Computed values

[HSEsol] La2BiTe (Cmme) (remark: doubtful: it includes the strain energy of another functional's geometry): energy relative to the I41/amd order = 2.383 meV/atom
[RPA@r2SCAN] Pb2STe (Fddd), I-4m2 ordered phase: energy relative to the I41/amd order = -0.007 meV/atom
[MS0] Cd2SSe (Pmmn) (remark: doubtful: it includes the strain energy of another functional's geometry): energy relative to the I41/amd order = -1.356 meV/atom